Computed values

HSE06 on r²SCAN geometries gives an O atom (bonded to 2 In and 2 Zn; 3.89 Å from the defect) at an O vacancy holding two H (charge +2; as one H on metal and a hydroxyl; the missing O was bonded to 1 In and 3 Zn; nearest metals Zn at 2.0 Å, Zn at 2.3 Å, Zn at 2.4 Å, In at 2.4 Å and Zn at 3.2 Å) in amorphous In-Zn oxide (In:Zn = 1:3) (remark: such values missed their lab check; a learned potential made the glass) a nuclear quadrupole coupling constant C_Q of ¹⁷O of 3.95 MHz.

LAK on r²SCAN geometries predicts that an O atom (bonded to 1 In and 2 Ga; 3.68 Å from the defect) at interstitial H (charge +1; as a hydroxyl; nearest metals Zn at 2.4 Å, Ga at 2.5 Å, Zn at 2.7 Å, Zn at 3.3 Å and Zn at 3.3 Å) in InGaZnO4 in a low-density amorphous state at 4.75 g/cm³ (remark: such values missed their lab check; a learned potential made the glass; includes a lasting rearrangement of the glass) has a nuclear quadrupole coupling constant C_Q of ¹⁷O of 5.69 MHz.

LAK on r²SCAN geometries gives an O atom (bonded to 1 In and 2 Ga; 3.59 Å from the defect) at interstitial H (charge -1; as a hydroxyl; nearest metals Ga at 2.4 Å, In at 2.6 Å, Ga at 2.9 Å, Ga at 3.0 Å and Ga at 3.1 Å) in amorphous ternary oxide containing indium and gallium in a mole ratio of 1 to 1 (remark: such values missed their lab check; a learned potential made the glass; metals trap two of the electrons, and in HSE06 such forms are almost never as stable as charge +1; includes a lasting rearrangement of the glass) a nuclear quadrupole coupling constant C_Q of ¹⁷O of 3.44 MHz.

HSE06 on r²SCAN geometries predicts that an O atom (bonded to 4 Zn at 1.91 to 1.95 Å) in amorphous ternary oxide containing indium and zinc in a mole ratio of 1 to 5 (defect-free, quenched sample 1) (remark: such values missed their lab check; a learned potential made the glass) has a nuclear quadrupole coupling constant C_Q of ¹⁷O of 0.78 MHz.

LAK on r²SCAN geometries predicts that an O atom (bonded to 1 In and 2 Ga at 1.82 to 2.25 Å) in amorphous ternary oxide containing indium and gallium in a mole ratio of 3 to 1 (defect-free, quenched sample 2) (remark: such values missed their lab check; a learned potential made the glass) has a nuclear quadrupole coupling constant C_Q of ¹⁷O of 4.89 MHz.

HSE06 on r²SCAN geometries gives an O atom (bonded to 1 Ga and 3 Zn at 1.90 to 2.21 Å) in a-InGaZnO (In:Ga:Zn = 1:3:6) (defect-free, quenched sample 3) (remark: such values missed their lab check; a learned potential made the glass) a nuclear quadrupole coupling constant C_Q of ¹⁷O of 4.74 MHz.

HSE06 on r²SCAN geometries predicts that an O atom (bonded to 2 Ga and 1 Zn; 3.09 Å from the defect) at an O vacancy holding one H (charge -1; as H on metal; the missing O was bonded to 1 Ga and 3 Zn; nearest metals Ga at 1.6 Å, Zn at 1.6 Å, Ga at 2.0 Å, Ga at 3.2 Å and Ga at 3.3 Å) in amorphous In-Ga-Zn oxide (In:Ga:Zn = 1:3:2) (remark: such values missed their lab check; a learned potential made the glass; it may ionize in a larger cell; metals trap two of the electrons, and in HSE06 such forms are almost never as stable as charge +1) has a nuclear quadrupole coupling constant C_Q of ¹⁷O of 4.21 MHz.

DFT-r2SCAN gives an O atom (bonded to 4 Zn; 3.98 Å from the defect) at interstitial H (charge +1; as a hydroxyl; nearest metals Zn at 2.6 Å, Zn at 2.7 Å, Zn at 2.8 Å, Zn at 3.0 Å and Zn at 3.0 Å) in amorphous ternary oxide containing gallium and zinc in a mole ratio of 1 to 5 (remark: such values missed their lab check; a learned potential made the glass; includes a lasting rearrangement of the glass) a nuclear quadrupole coupling constant C_Q of ¹⁷O of 1.91 MHz and an asymmetry ηQ of the quadrupole coupling tensor of 0.33.

LAK on r²SCAN geometries gives an O atom (bonded to 3 In and 1 Zn; 2.66 Å from the defect) at an O vacancy (charge +2; the missing O was bonded to 2 In and 2 Zn; nearest metals In at 2.4 Å, Zn at 2.5 Å, Zn at 2.5 Å, In at 2.7 Å and Zn at 3.0 Å) in a-InGaZnO (In:Ga:Zn = 5:1:3) (remark: such values missed their lab check; a learned potential made the glass) a nuclear quadrupole coupling constant C_Q of ¹⁷O of -2.45 MHz.

HSE06 on r²SCAN geometries gives an O atom (bonded to 1 Ga and 2 Zn; 3.48 Å from the defect) at an O vacancy holding two H (charge 0; as two H on metals; the missing O was bonded to 1 In, 2 Ga and 1 Zn; nearest metals Zn at 1.9 Å, Ga at 2.0 Å, In at 2.2 Å, Ga at 3.0 Å and Ga at 3.2 Å) in a-InGaZnO (In:Ga:Zn = 1:2:1) (remark: such values missed their lab check; a learned potential made the glass; includes a lasting rearrangement of the glass) a nuclear quadrupole coupling constant C_Q of ¹⁷O of 3.53 MHz.

HSE06 on r²SCAN geometries predicts that an O atom (bonded to 2 In and 1 Ga at 1.80 to 2.18 Å) in a-InGaZnO (In:Ga:Zn = 2:3:1) (defect-free, quenched sample 1) (remark: such values missed their lab check; a learned potential made the glass) has a nuclear quadrupole coupling constant C_Q of ¹⁷O of 4.33 MHz.

DFT-r2SCAN gives an O atom (bonded to 4 In; to 5 In without the defect; 3.59 Å from the defect) at an O vacancy (charge +2; the missing O was bonded to 3 In and 1 Zn; nearest metals Zn at 2.5 Å, In at 2.6 Å, In at 2.7 Å, In at 2.7 Å and In at 3.0 Å) in amorphous ternary oxide containing indium and zinc in a mole ratio of 5 to 1 (remark: such values missed their lab check; a learned potential made the glass) a nuclear quadrupole coupling constant C_Q of ¹⁷O of -1.88 MHz and an asymmetry ηQ of the quadrupole coupling tensor of 0.70.

LAK on r²SCAN geometries predicts that an O atom (bonded to 2 In and 1 Zn; 3.80 Å from the defect) at an O vacancy (charge +2; the missing O was bonded to 2 In and 2 Zn; nearest metals Zn at 2.3 Å, In at 2.4 Å, Zn at 2.5 Å, In at 2.6 Å and Zn at 3.0 Å) in a-InGaZnO (In:Ga:Zn = 5:1:6) (remark: such values missed their lab check; a learned potential made the glass) has a nuclear quadrupole coupling constant C_Q of ¹⁷O of -2.53 MHz.

HSE06 on r²SCAN geometries gives an O atom (bonded to 3 Ga; 3.41 Å from the defect) at an O vacancy holding two H (charge +2; as one H on metal and a hydroxyl; the missing O was bonded to 3 Ga; nearest metals Ga at 1.8 Å, Ga at 1.8 Å, Ga at 2.6 Å, Ga at 3.1 Å and Ga at 3.5 Å) in a-Ga2O3 (remark: such values missed their lab check; a learned potential made the glass) a nuclear quadrupole coupling constant C_Q of ¹⁷O of 5.32 MHz.

DFT-r2SCAN predicts that an O atom (bonded to 2 In and 2 Zn; 3.90 Å from the defect) at an O vacancy holding two H (charge 0; as two H on metals; the missing O was bonded to 1 In, 1 Ga and 1 Zn; nearest metals Zn at 1.5 Å, Ga at 2.0 Å, In at 2.2 Å, Ga at 2.8 Å and Zn at 3.7 Å) in a-InGaZnO (In:Ga:Zn = 2:1:1) (remark: such values missed their lab check; a learned potential made the glass; the sign means little, as η is near 1) has a nuclear quadrupole coupling constant C_Q of ¹⁷O of -1.86 MHz and an asymmetry ηQ of the quadrupole coupling tensor of 1.

LAK on r²SCAN geometries gives an O atom (bonded to 3 In and 1 Ga; 2.77 Å from the defect) at interstitial H (charge -1; as H on metal; nearest metals Zn at 1.6 Å, In at 2.1 Å, In at 2.9 Å, In at 3.0 Å and In at 3.1 Å) in amorphous In-Ga-Zn oxide (In:Ga:Zn = 4:2:3) (remark: such values missed their lab check; a learned potential made the glass; usually not the lowest form at this charge) a nuclear quadrupole coupling constant C_Q of ¹⁷O of 1.91 MHz.

LAK on r²SCAN geometries predicts that an O atom (bonded to 3 In and 1 Ga; 2.64 Å from the defect) at an O vacancy holding one H (charge +1; as H on metal; the missing O was bonded to 2 In and 2 Ga; nearest metals Ga at 1.8 Å, Ga at 2.0 Å, In at 2.3 Å, In at 2.4 Å and Ga at 3.4 Å) in amorphous In-Ga-Zn oxide (In:Ga:Zn = 4:1:1) (remark: such values missed their lab check; a learned potential made the glass) has a nuclear quadrupole coupling constant C_Q of ¹⁷O of 3.11 MHz.

HSE06 on r²SCAN geometries gives an O atom (bonded to 1 In, 1 Ga and 2 Zn; 3.84 Å from the defect) at an O vacancy holding two H (charge +2; as one H on metal and a hydroxyl; the missing O was bonded to 4 In; nearest metals In at 2.0 Å, In at 2.2 Å, In at 2.3 Å, In at 2.5 Å and Ga at 3.5 Å) in amorphous In-Ga-Zn oxide (In:Ga:Zn = 3:1:2) (remark: such values missed their lab check; a learned potential made the glass; includes a lasting rearrangement of the glass) a nuclear quadrupole coupling constant C_Q of ¹⁷O of 3.32 MHz.

LAK on r²SCAN geometries predicts that an O atom (bonded to 2 In and 1 Ga; 2.92 Å from the defect) at interstitial H (charge +1; as a hydroxyl; nearest metals Ga at 2.3 Å, In at 2.5 Å, Ga at 2.7 Å, Ga at 2.8 Å and In at 3.1 Å) in amorphous ternary oxide containing indium and gallium in a mole ratio of 1 to 2 (remark: such values missed their lab check; a learned potential made the glass) has a nuclear quadrupole coupling constant C_Q of ¹⁷O of 4.84 MHz.

DFT-r2SCAN predicts that an O atom (bonded to 3 Ga; 2.95 Å from the defect) at an O vacancy holding one H (charge -1; as H on metal; the missing O was bonded to 3 Ga; nearest metals Ga at 1.8 Å, Ga at 2.0 Å, Ga at 2.3 Å, In at 2.8 Å and Ga at 2.9 Å) in a-InGaZnO (In:Ga:Zn = 1:4:1) (remark: such values missed their lab check; a learned potential made the glass; metals trap two of the electrons, and in HSE06 such forms are almost never as stable as charge +1; includes a lasting rearrangement of the glass) has a nuclear quadrupole coupling constant C_Q of ¹⁷O of 5.72 MHz and an asymmetry ηQ of the quadrupole coupling tensor of 0.40.

LAK on r²SCAN geometries gives an O atom (bonded to 2 In and 1 Zn; 2.97 Å from the defect) at interstitial H (charge -1; as H on metal; nearest metals In at 1.9 Å, In at 2.0 Å, Zn at 2.5 Å, Ga at 2.7 Å and Zn at 3.1 Å) in a-InGaZnO (In:Ga:Zn = 2:2:1) (remark: such values missed their lab check; a learned potential made the glass; usually not the lowest form at this charge; includes a lasting rearrangement of the glass) a nuclear quadrupole coupling constant C_Q of ¹⁷O of 4.58 MHz.

HSE06 on r²SCAN geometries predicts that an O atom (bonded to 4 Ga; 3.07 Å from the defect) at an O vacancy (charge 0; the missing O was bonded to 1 Ga and 2 Zn; nearest metals Ga at 1.4 Å, Zn at 1.6 Å, Zn at 2.2 Å, Ga at 3.1 Å and Ga at 3.5 Å) in amorphous Ga-Zn oxide (Ga:Zn = 1:1) (remark: such values missed their lab check; a learned potential made the glass) has a nuclear quadrupole coupling constant C_Q of ¹⁷O of 3.11 MHz.

LAK on r²SCAN geometries gives an O atom (bonded to 1 In and 3 Zn; 2.91 Å from the defect) at an O vacancy holding one H (charge +1; as H on metal; the missing O was bonded to 2 In and 2 Zn; nearest metals Zn at 1.9 Å, In at 2.1 Å, In at 2.3 Å, Zn at 2.9 Å and Zn at 3.5 Å) in amorphous ternary oxide containing indium and zinc in a mole ratio of 1 to 2 (remark: such values missed their lab check; a learned potential made the glass) a nuclear quadrupole coupling constant C_Q of ¹⁷O of 2.22 MHz.

LAK on r²SCAN geometries predicts that an O atom (bonded to 3 In and 1 Zn; 3.32 Å from the defect) at an O vacancy (charge 0; the missing O was bonded to 2 In and 1 Ga; nearest metals Ga at 1.8 Å, In at 2.1 Å, In at 2.6 Å, In at 3.1 Å and In at 3.2 Å) in amorphous In-Ga-Zn oxide (In:Ga:Zn = 10:1:1) (remark: such values missed their lab check; a learned potential made the glass; it may ionize in a larger cell) has a nuclear quadrupole coupling constant C_Q of ¹⁷O of -1.47 MHz.